Relaxed structures from a DFT study of Si on Hf's site near the interface of amorphous HfO2 on amorphous In3GaZn2O8

They can include metastable forms and reference structures, such as a clean host or a free molecule. Learned potentials proposed many of the starting structures, and made any amorphous part.

A periodic cell (Ga10Hf39In30O160SiZn20, charge +2), relaxed in r2SCAN:
260
Lattice="11 0 0 0 11 0 0 0 26.6804" pbc="T T T"
O 4.331 5.746 0.292
In 1.722 9.247 0.26
O 5.066 0.011 0.495
Ga 0.819 4.078 0.746
O 3.483 8.264 0.695
In 9.613 1.821 0.949
O 10.489 5.383 0.881
Zn 5.064 1.875 1.081
O 0.411 7.763 1.1
O 7.001 5.292 1.406
Zn 6.894 7.381 1.413
O 8.845 7.335 1.53
O 7.414 9.666 1.462
In 9.606 9.379 1.788
O 0.572 2.599 1.905
In 4.861 9.509 1.948
O 0.693 10.198 1.899
In 1.875 0.946 1.969
O 1.932 5.051 1.974
In 3.659 6.504 2.088
Zn 7.213 0.405 2.306
In 8.879 5.265 2.33
O 3.563 2.154 2.414
Ga 0.736 6.458 2.407
O 9.226 0.397 2.478
O 6.428 2.267 2.5
Zn 5.929 4.115 2.455
O 5.384 7.608 2.748
O 9.14 3.198 2.766
O 3.122 10.408 2.922
Zn 3.019 3.8 3.28
O 2.122 7.345 3.282
O 4.596 5.022 3.455
O 5.772 10.7 3.55
O 10.496 5.93 3.653
In 1.538 9.249 3.714
Zn 4.229 0.856 3.827
O 10.257 9.075 3.893
Zn 7.743 2.439 3.966
In 10.984 3.37 3.986
O 7.885 5.616 4.24
O 0.68 1.264 4.271
In 9.939 0.114 4.516
In 5.76 6.574 4.661
In 9.233 7.369 4.69
O 1.85 3.935 4.781
O 8.001 0.686 4.943
O 7.275 8.089 4.891
In 6.631 9.94 5.331
O 3.487 1.328 5.493
O 7.045 3.094 5.684
O 9.785 3.642 5.654
O 3.828 6.904 5.693
O 1.849 9.303 5.78
Ga 8.083 4.648 5.859
In 1.531 1.141 6.234
In 2.598 5.25 6.207
O 6.31 5.505 6.371
O 4.748 9.697 6.369
O 10.65 0.034 6.537
Ga 3.35 8.457 6.55
O 9.898 7.91 6.584
Ga 4.265 0.412 6.899
In 7.649 1.439 6.949
Zn 5.494 3.593 6.882
Zn 0.306 9.166 6.983
O 7.473 10.364 7.215
O 5.577 1.573 7.419
O 3.812 4.23 7.51
O 8.807 5.282 7.477
O 1.011 5.493 7.486
In 10.563 3.955 7.681
O 2.75 0.31 7.925
O 0.845 2.234 7.953
Ga 9.164 7.01 7.97
O 9.075 2.314 8.132
Zn 6.346 6.055 8.176
O 2.836 8.078 8.299
In 10.327 0.578 8.589
O 6.317 4.094 8.85
O 7.544 7.528 8.78
O 0.507 9.754 8.88
Zn 1.467 6.681 8.977
In 7.042 9.652 9.084
Zn 2.17 1.909 9.331
O 10.432 6.978 9.32
Zn 5.423 1.319 9.406
In 2.653 9.803 9.53
In 4.269 4.482 9.555
O 5.018 10.381 9.612
O 7.282 1.239 9.769
In 7.994 3.353 9.809
O 5.235 6.446 9.828
O 9.064 10.014 9.751
O 3.99 2.455 9.898
O 10.029 4.228 9.853
Ga 10.528 8.769 10.244
O 2.598 5.619 10.313
O 10.431 1.166 10.582
O 2.318 0.466 10.755
O 1.329 8.014 10.756
Ga 9.8 5.863 10.863
In 6.994 7.051 10.973
In 3.703 7.212 11.1
O 6.73 9.115 11.21
In 8.513 0.522 11.261
O 1.662 2.957 11.31
O 7.989 5.247 11.273
O 9.187 7.632 11.323
In 10.603 3.01 11.607
O 3.583 9.178 11.597
Ga 5.196 10.124 11.563
Zn 0.776 0.378 11.873
In 3.589 1.932 11.921
O 8.501 2.66 11.872
O 4.027 4.076 12.17
In 1.981 4.782 12.245
O 10.805 9.693 12.164
O 5.487 0.906 12.253
O 10.75 5.129 12.357
O 5.395 6.813 12.53
In 1.257 8.262 12.83
Zn 8.058 4.158 12.997
In 9.127 8.717 13.072
O 8.212 10.695 13.139
Ga 5.021 5.156 13.221
O 2.604 6.608 13.214
O 10.866 1.583 13.259
O 2.68 0.971 13.569
O 5.275 9.87 13.673
O 6.409 4.166 13.852
O 10.662 7.362 13.927
Zn 5.877 8.052 13.994
O 7.726 7.7 14.116
Hf 6.404 0.486 14.194
O 1.163 3.899 14.166
Zn 3.434 10.302 14.275
Zn 9.734 0.552 14.439
Hf 1.33 1.948 14.722
Hf 10.906 5.486 14.689
O 2.174 8.816 14.661
O 9.09 4.422 14.962
O 4.276 5.347 14.97
O 5.25 1.952 15.109
O 8.12 0.819 15.347
Hf 3.105 7.06 15.326
O 0.436 0.11 15.419
Hf 5.528 3.894 15.735
Zn 8.51 7.05 15.66
O 4.872 8.012 15.671
O 1.526 5.957 15.921
O 2.817 2.419 16.063
O 5.96 10.786 16.14
O 3.138 10.716 16.229
O 6.974 5.439 16.32
Si 8.262 4.328 16.407
O 10.097 6.305 16.402
O 7.357 2.981 16.452
O 0.259 2.457 16.585
Hf 1.345 9.85 16.697
Hf 4.347 1.16 16.87
O 0.007 3.82 17.113
O 7.598 8.012 17.07
Hf 5.775 9.015 17.187
Hf 7.779 0.998 17.317
O 2.493 7.962 17.274
O 4.651 3.518 17.449
O 10.821 8.534 17.419
O 9.43 10.753 17.631
Hf 1.962 3.225 17.731
Hf 0.706 6.696 17.701
O 8.657 4.715 17.924
O 5.924 1.319 18.307
O 9.097 2.07 18.37
Hf 6.979 6.154 18.393
O 5.307 7.425 18.419
Hf 8.998 8.907 18.369
O 1.264 10.809 18.45
O 4.486 9.978 18.472
O 7.201 10.078 18.543
O 3.285 1.853 18.596
O 2.01 5.067 18.615
Hf 10.427 0.635 19.247
O 0.814 2.272 19.157
Hf 10.013 3.689 19.303
O 10.659 5.852 19.342
O 6.027 4.849 19.376
Hf 3.583 8.22 19.396
Hf 5.206 3.038 19.46
O 8.326 7.207 19.472
O 1.46 7.722 19.654
O 9.966 9.555 20.004
Hf 2.448 0.748 20.114
Hf 5.893 10.784 20.052
O 6.778 2.407 20.502
O 8.603 4.515 20.497
Hf 1.5 5.744 20.578
O 3.598 6.567 20.554
O 4.458 1.093 20.699
O 9.764 2.017 20.715
O 2.658 9.752 20.689
O 5.024 9.088 20.861
O 0.585 0.235 21
O 0.327 4.091 21.046
O 4.223 3.726 21.101
Hf 9.305 6.288 21.098
Hf 0.665 9.103 21.193
O 7.291 10.639 21.415
O 2.248 2 21.725
O 0.101 6.995 21.769
Hf 7.548 3.467 21.95
Hf 0.249 2.205 22.101
O 8.084 7.577 22.065
Hf 4.391 5.521 22.176
O 6.41 5.174 22.349
O 2.248 5.646 22.469
Hf 4.133 2.193 22.649
Hf 3.887 9.165 22.597
Hf 8.212 9.497 22.662
O 1.953 8.575 22.782
O 10.239 9.391 22.781
O 8.869 5.266 22.953
O 4.159 0.074 23.089
O 6.201 2.374 23.203
O 4.779 7.378 23.202
O 8.937 2.585 23.259
O 4.042 4.091 23.596
O 0.574 0.701 23.712
O 0.443 3.291 23.822
Hf 7.28 6.544 23.759
Hf 1.366 6.862 23.797
O 7.27 8.605 24.236
O 8.614 10.889 24.232
Hf 7.529 1.693 24.639
O 3.22 1.879 24.559
Hf 9.71 4.228 24.556
Hf 10.512 10.251 24.69
O 3.771 9.212 24.817
O 6.13 0.183 24.889
O 10.95 5.915 24.865
O 5.777 5.82 24.974
O 2.815 6.312 25.003
O 0.596 8.504 25.22
Hf 4.126 0.141 25.251
Hf 1.159 1.905 25.26
O 8.006 3.508 25.438
O 8.472 6.183 25.389
Hf 3.836 4.309 25.576
Hf 4.503 7.388 25.573
Hf 7.283 9.896 26.065
O 10.847 0.557 26.199
O 10.572 3.112 26.186
O 9.285 9.135 26.193
O 5.267 3.152 26.347
O 2.147 3.522 26.273
Zn 6.727 4.659 26.292
Hf 10.044 7.112 26.333
O 2.384 0.309 26.488
O 6.05 8.291 26.545
O 7.937 0.959 26.6

A periodic cell (Ga10Hf39In30O160SiZn20, charge +3, net moment 1 μB), relaxed in r2SCAN:
260
Lattice="11 0 0 0 11 0 0 0 26.6804" pbc="T T T"
O 4.36 5.742 0.308
In 1.728 9.242 0.266
O 5.073 0.023 0.519
Ga 0.834 4.083 0.746
O 3.489 8.261 0.704
O 10.495 5.386 0.901
In 9.634 1.827 0.95
Zn 5.022 1.893 1.078
O 0.402 7.773 1.121
O 7.012 5.314 1.409
Zn 6.907 7.397 1.432
O 7.426 9.631 1.466
O 8.847 7.336 1.556
In 9.629 9.377 1.786
O 0.574 2.607 1.915
O 0.697 10.206 1.906
In 1.875 0.95 1.974
O 1.936 5.06 1.978
In 4.837 9.51 1.952
Zn 7.189 0.44 2.146
In 3.655 6.508 2.087
In 8.882 5.257 2.344
O 3.556 2.161 2.422
Zn 5.918 4.13 2.421
Ga 0.73 6.457 2.42
O 9.197 0.393 2.468
O 6.42 2.281 2.489
O 9.131 3.192 2.782
O 5.387 7.615 2.751
O 3.121 10.413 2.938
Zn 3.017 3.807 3.283
O 2.119 7.347 3.292
O 4.6 5.024 3.457
O 5.795 10.728 3.497
O 10.484 5.935 3.667
In 1.529 9.253 3.716
Zn 4.236 0.859 3.829
O 10.244 9.083 3.893
Zn 7.713 2.404 3.957
In 10.987 3.358 3.986
O 0.669 1.259 4.268
O 7.868 5.619 4.258
In 9.919 0.119 4.512
In 5.746 6.574 4.654
In 9.22 7.381 4.69
O 1.844 3.957 4.777
O 7.252 8.077 4.936
O 7.987 0.699 4.963
In 6.619 9.953 5.297
O 3.478 1.354 5.483
O 7.046 3.097 5.701
O 9.793 3.636 5.658
O 3.829 6.923 5.686
Ga 8.12 4.628 5.843
O 1.836 9.332 5.774
In 1.519 1.119 6.232
In 2.597 5.276 6.188
O 4.728 9.731 6.321
O 6.261 5.465 6.38
O 10.622 0.037 6.531
Ga 3.342 8.485 6.534
O 9.9 7.913 6.577
Ga 4.251 0.435 6.89
Zn 5.51 3.607 6.866
In 7.638 1.427 6.977
Zn 0.298 9.175 6.984
O 7.406 10.368 7.211
O 5.551 1.624 7.409
O 3.841 4.254 7.489
O 8.793 5.299 7.451
O 1.034 5.479 7.501
In 10.557 3.956 7.695
O 2.741 0.311 7.916
O 0.833 2.234 7.941
Ga 9.147 7.027 7.961
O 9.062 2.329 8.128
Zn 6.342 6.058 8.188
O 2.821 8.094 8.271
In 10.31 0.584 8.584
O 6.306 4.101 8.836
O 7.523 7.529 8.763
O 0.49 9.766 8.874
Zn 1.461 6.706 8.982
In 7.016 9.645 9.088
Zn 2.136 1.915 9.339
O 10.415 6.984 9.306
Zn 5.399 1.325 9.412
In 2.639 9.799 9.529
In 4.271 4.482 9.576
O 5 10.393 9.605
O 7.261 1.25 9.747
O 9.035 10.024 9.736
In 7.975 3.36 9.811
O 10.002 4.24 9.839
O 5.229 6.446 9.837
O 3.964 2.458 9.884
Ga 10.504 8.78 10.233
O 2.595 5.627 10.285
O 10.399 1.181 10.566
O 1.317 8.017 10.725
O 2.296 0.464 10.752
Ga 9.771 5.875 10.851
In 6.975 7.05 10.996
In 3.703 7.199 11.129
O 6.697 9.115 11.206
In 8.483 0.537 11.259
O 1.631 2.958 11.27
O 7.966 5.242 11.282
O 9.151 7.638 11.304
In 10.575 3.017 11.603
O 3.562 9.177 11.578
Ga 5.17 10.134 11.568
Zn 0.739 0.376 11.848
In 3.554 1.934 11.918
O 8.474 2.669 11.86
O 4.018 4.081 12.133
O 10.779 9.688 12.113
In 1.971 4.784 12.201
O 5.447 0.92 12.257
O 10.742 5.143 12.321
O 5.392 6.788 12.549
In 1.25 8.271 12.798
Zn 8.007 4.147 13.009
In 9.099 8.753 13.048
O 8.155 10.721 13.134
O 10.81 1.544 13.229
Ga 4.988 5.131 13.243
O 2.609 6.61 13.167
O 2.644 0.996 13.581
O 5.234 9.878 13.661
O 6.345 4.088 13.868
O 10.642 7.385 13.867
Zn 5.852 8.064 13.989
O 1.17 3.899 14.091
O 7.704 7.73 14.091
Hf 6.343 0.495 14.214
Zn 3.387 10.315 14.277
Zn 9.692 0.597 14.492
Hf 10.893 5.508 14.595
O 2.154 8.806 14.635
Hf 1.25 1.958 14.699
O 9.058 4.423 14.873
O 4.268 5.335 14.989
O 5.138 1.958 15.178
Hf 3.097 7.074 15.323
O 8.059 0.761 15.377
O 0.403 0.103 15.453
Zn 8.487 7.063 15.623
O 4.88 8 15.678
Hf 5.532 3.894 15.783
O 1.505 5.96 15.821
O 10.52 2.649 15.97
O 5.884 10.764 16.127
O 2.501 2.276 16.247
O 3.118 10.644 16.239
O 7.006 5.427 16.301
O 10.059 6.266 16.307
Si 8.302 4.308 16.369
O 7.354 2.978 16.452
Hf 1.312 9.801 16.72
Hf 4.286 1.094 16.903
O 7.612 8.006 17.074
Hf 5.787 9.007 17.187
Hf 7.813 1 17.346
O 2.468 7.91 17.255
O 4.44 3.552 17.424
O 10.813 8.437 17.429
O 0.321 4.133 17.482
Hf 0.674 6.548 17.648
O 9.481 10.734 17.649
Hf 2.177 3.341 17.904
O 8.72 4.687 17.883
O 5.94 1.334 18.27
O 9.177 2.059 18.356
Hf 7.014 6.157 18.358
O 5.328 7.415 18.424
Hf 9.035 8.892 18.38
O 4.494 9.979 18.483
O 7.224 10.095 18.521
O 1.305 10.722 18.488
O 3.388 1.819 18.688
O 2.175 5.229 18.698
O 0.903 2.195 19.093
Hf 10.478 0.617 19.27
Hf 10.102 3.701 19.263
O 6.064 4.787 19.252
O 10.681 5.898 19.402
Hf 3.595 8.207 19.404
Hf 5.25 3 19.466
O 8.335 7.197 19.473
O 1.497 7.76 19.717
O 9.991 9.539 20.026
Hf 2.498 0.703 20.142
Hf 5.931 10.758 20.065
O 6.83 2.393 20.495
O 8.661 4.507 20.491
Hf 1.531 5.802 20.622
O 3.647 6.607 20.623
O 4.524 1.064 20.748
O 9.836 2.017 20.712
O 2.718 9.734 20.739
O 5.078 9.079 20.872
O 0.63 0.22 21.024
O 0.437 4.063 20.992
O 4.285 3.719 21.103
Hf 9.324 6.29 21.092
Hf 0.703 9.096 21.212
O 7.347 10.644 21.408
O 2.301 1.984 21.729
O 0.115 6.989 21.829
Hf 7.602 3.464 21.936
Hf 0.309 2.207 22.095
O 8.099 7.578 22.07
Hf 4.422 5.508 22.203
O 6.444 5.167 22.329
O 2.281 5.644 22.504
Hf 3.924 9.147 22.603
Hf 4.176 2.173 22.66
Hf 8.243 9.494 22.663
O 1.984 8.566 22.811
O 10.258 9.394 22.804
O 8.889 5.259 22.959
O 4.185 0.054 23.112
O 6.24 2.371 23.21
O 4.835 7.367 23.233
O 8.95 2.58 23.276
O 4.069 4.07 23.607
O 0.603 0.697 23.724
Hf 7.292 6.54 23.75
O 0.465 3.291 23.821
Hf 1.38 6.861 23.815
O 7.295 8.602 24.242
O 8.624 10.886 24.262
Hf 7.539 1.696 24.649
O 3.245 1.866 24.572
Hf 9.729 4.219 24.558
Hf 10.534 10.253 24.697
O 3.792 9.196 24.833
O 6.146 0.179 24.906
O 10.968 5.904 24.889
O 5.796 5.798 24.975
O 2.838 6.302 25.023
O 0.607 8.497 25.236
Hf 4.138 0.125 25.262
Hf 1.184 1.905 25.266
O 8.478 6.179 25.396
O 8.047 3.483 25.483
Hf 3.859 4.307 25.584
Hf 4.524 7.374 25.573
Hf 7.306 9.87 26.033
O 10.855 0.568 26.21
O 10.603 3.118 26.192
O 9.304 9.129 26.206
O 2.174 3.514 26.292
Zn 6.763 4.667 26.291
Hf 10.053 7.101 26.336
O 5.298 3.158 26.355
O 2.393 0.3 26.5
O 6.071 8.288 26.55
O 7.925 0.934 26.659

A periodic cell (Ga10Hf39In30O160SiZn20, charge +3, net moment 1 μB), relaxed in r2SCAN:
260
Lattice="11 0 0 0 11 0 0 0 26.6804" pbc="T T T"
O 4.375 5.728 0.312
In 1.733 9.228 0.274
O 5.075 0.011 0.511
Ga 0.829 4.074 0.742
O 3.496 8.25 0.706
In 9.627 1.82 0.945
O 10.49 5.37 0.906
Zn 5.031 1.875 1.085
O 0.415 7.751 1.113
O 7.016 5.292 1.403
Zn 6.9 7.376 1.417
O 8.846 7.325 1.54
O 7.428 9.646 1.46
In 9.61 9.379 1.787
O 0.567 2.595 1.907
O 0.689 10.192 1.903
In 1.871 0.938 1.968
O 1.933 5.048 1.979
In 4.85 9.502 1.95
In 3.651 6.502 2.084
Zn 7.194 0.426 2.2
In 8.876 5.256 2.349
O 3.55 2.149 2.422
Zn 5.907 4.124 2.416
Ga 0.728 6.446 2.422
O 9.205 0.402 2.479
O 6.415 2.276 2.499
O 9.129 3.194 2.796
O 5.39 7.604 2.75
O 3.115 10.4 2.93
Zn 3.014 3.796 3.284
O 2.116 7.335 3.299
O 4.594 5.019 3.462
O 5.782 10.714 3.518
O 10.475 5.939 3.671
In 1.524 9.243 3.716
Zn 4.219 0.843 3.836
O 10.231 9.084 3.891
Zn 7.709 2.406 3.963
In 10.984 3.355 3.983
O 0.665 1.265 4.273
O 7.857 5.622 4.268
In 9.915 0.122 4.518
In 5.737 6.573 4.651
In 9.213 7.386 4.695
O 1.839 3.959 4.78
O 7.98 0.703 4.975
O 7.24 8.07 4.968
In 6.603 9.951 5.313
O 3.472 1.362 5.488
O 7.043 3.105 5.715
O 9.799 3.648 5.664
O 3.828 6.934 5.697
Ga 8.133 4.628 5.842
O 1.824 9.324 5.775
In 1.51 1.147 6.237
In 2.589 5.291 6.18
O 4.714 9.744 6.34
O 6.236 5.459 6.391
O 10.618 0.048 6.537
Ga 3.332 8.495 6.546
O 9.897 7.929 6.577
Ga 4.236 0.449 6.905
Zn 5.511 3.617 6.868
In 7.623 1.428 6.993
Zn 0.295 9.188 6.998
O 7.382 10.375 7.223
O 5.533 1.649 7.42
O 8.784 5.324 7.444
O 3.842 4.266 7.483
O 1.04 5.496 7.511
In 10.554 3.976 7.705
O 2.718 0.331 7.918
O 0.825 2.258 7.943
Ga 9.124 7.057 7.959
O 9.053 2.347 8.123
Zn 6.34 6.07 8.199
O 2.806 8.114 8.284
In 10.3 0.596 8.586
O 6.296 4.109 8.829
O 7.505 7.549 8.761
O 0.471 9.777 8.89
Zn 1.443 6.737 8.995
In 6.987 9.663 9.103
O 10.387 7.013 9.308
Zn 5.379 1.347 9.441
Zn 2.108 1.946 9.364
In 2.614 9.83 9.531
In 4.272 4.493 9.59
O 4.96 10.417 9.604
O 7.246 1.256 9.737
O 9.014 10.038 9.738
In 7.972 3.372 9.798
O 10.001 4.262 9.836
O 5.226 6.453 9.84
O 3.942 2.478 9.904
O 2.597 5.653 10.275
Ga 10.476 8.805 10.269
O 10.384 1.206 10.557
O 1.279 8.018 10.744
O 2.273 0.486 10.768
Ga 9.765 5.915 10.833
In 6.961 7.07 11.023
In 3.704 7.223 11.121
O 7.961 5.267 11.23
O 6.629 9.116 11.192
In 8.48 0.555 11.259
O 1.607 2.993 11.253
O 9.131 7.668 11.343
In 10.558 3.041 11.604
O 3.512 9.194 11.583
Ga 5.124 10.155 11.571
O 8.453 2.699 11.846
Zn 0.718 0.394 11.867
In 3.511 1.958 11.953
O 4.007 4.099 12.141
O 10.753 9.705 12.132
In 1.966 4.817 12.176
O 5.398 0.93 12.255
O 10.761 5.215 12.294
O 5.349 6.802 12.556
In 1.278 8.342 12.809
Zn 7.993 4.222 12.951
In 9.081 8.757 13.129
O 8.082 10.708 13.088
O 10.78 1.543 13.202
O 2.587 6.63 13.191
Ga 4.935 5.151 13.283
O 2.557 1.074 13.618
O 5.192 9.885 13.664
O 6.373 4.213 13.89
O 10.664 7.469 13.919
Zn 5.869 8.085 13.986
O 1.158 3.975 14.078
O 7.698 7.624 14.095
Hf 6.342 0.466 14.209
Zn 3.349 10.406 14.287
Hf 10.918 5.595 14.524
Zn 9.706 0.645 14.571
Hf 1.113 2.042 14.742
O 9.066 4.588 14.697
O 2.187 8.835 14.662
O 4.255 5.317 15.033
O 5.225 1.987 15.16
Hf 3.125 7.068 15.318
O 0.433 0.082 15.438
O 8.056 0.502 15.413
Zn 8.175 6.665 15.659
O 4.89 8.009 15.679
O 10.259 2.57 15.757
Hf 5.727 3.977 15.824
O 1.45 6.084 15.823
Si 9.045 3.595 16.067
O 5.833 10.762 16.127
O 2.458 2.315 16.234
O 7.567 2.901 16.258
O 3.136 10.695 16.259
O 9.998 6.243 16.401
O 6.779 5.535 16.527
Hf 1.345 9.821 16.677
Hf 4.344 1.156 16.846
O 7.584 8.037 17.041
Hf 5.775 9.03 17.177
O 2.539 7.908 17.308
Hf 7.84 0.937 17.355
O 4.497 3.499 17.401
O 10.842 8.417 17.363
O 9.163 4.484 17.453
O 0.555 4.376 17.653
Hf 0.762 6.597 17.726
O 9.516 10.713 17.653
Hf 2.306 3.316 17.903
O 5.979 1.345 18.232
Hf 9.049 8.843 18.308
O 9.174 2.05 18.372
Hf 6.854 6.224 18.399
O 5.279 7.446 18.464
O 4.5 9.971 18.526
O 7.241 10.095 18.518
O 1.325 10.702 18.489
O 3.432 1.79 18.689
O 2.263 5.248 18.734
O 0.919 2.195 19.018
Hf 10.504 0.591 19.254
Hf 10.204 3.681 19.262
O 6.098 4.738 19.301
O 10.694 5.912 19.444
O 8.351 7.166 19.414
Hf 3.557 8.224 19.398
Hf 5.289 2.951 19.483
O 1.476 7.74 19.699
O 10.008 9.493 19.987
Hf 2.526 0.663 20.124
Hf 5.949 10.722 20.078
O 8.687 4.477 20.399
O 6.867 2.342 20.494
O 3.624 6.596 20.626
O 4.552 1.044 20.746
O 9.894 2.014 20.7
Hf 1.531 5.802 20.688
O 2.72 9.706 20.745
O 5.097 9.067 20.905
O 0.645 0.197 21.011
O 0.505 4.033 20.978
O 4.294 3.695 21.102
Hf 9.319 6.274 21.05
Hf 0.682 9.084 21.213
O 7.373 10.63 21.413
O 2.321 1.948 21.708
O 0.111 6.967 21.846
Hf 7.636 3.451 21.911
O 8.098 7.559 22.047
Hf 0.339 2.168 22.105
Hf 4.434 5.486 22.199
O 6.457 5.151 22.308
O 2.292 5.632 22.541
Hf 3.927 9.127 22.613
Hf 4.191 2.156 22.66
Hf 8.247 9.467 22.664
O 1.984 8.547 22.806
O 10.265 9.382 22.797
O 8.903 5.219 22.908
O 4.184 0.041 23.111
O 6.257 2.364 23.181
O 4.832 7.34 23.234
O 8.968 2.558 23.253
O 4.086 4.058 23.609
O 0.615 0.68 23.721
Hf 7.299 6.52 23.735
O 0.48 3.276 23.814
Hf 1.386 6.861 23.846
O 7.296 8.577 24.238
O 8.631 10.865 24.254
Hf 9.735 4.212 24.542
Hf 7.553 1.68 24.627
O 3.25 1.857 24.57
Hf 10.535 10.241 24.701
O 3.8 9.18 24.832
O 6.148 0.173 24.897
O 10.977 5.886 24.899
O 5.81 5.787 24.972
O 2.841 6.292 25.049
O 0.611 8.488 25.237
Hf 4.141 0.113 25.261
Hf 1.188 1.895 25.267
O 8.042 3.481 25.441
O 8.5 6.155 25.359
Hf 3.858 4.296 25.588
Hf 4.539 7.361 25.573
Hf 7.308 9.873 26.044
O 10.859 0.557 26.204
O 10.598 3.11 26.181
O 9.306 9.118 26.202
O 2.173 3.502 26.294
Zn 6.763 4.639 26.287
Hf 10.05 7.09 26.345
O 5.292 3.148 26.365
O 2.394 0.287 26.496
O 6.071 8.283 26.549
O 7.94 0.942 26.626
